First-principles data

r²SCAN+rVV10 shifted to the HSE06 gap predicts that Ta3SeCl7 (#156) has a refractive index extrapolated to infinite wavelength of 2.47, a clamped-ion dielectric permittivity ε(∞) of 6.12, a refractive index at 589 nm of 2.21, a long-wavelength birefringence of 0.363, a birefringence at 589 nm of 0.286 and an optical absorption edge at 1 μm⁻¹ (direct transitions only) of 1.64 eV.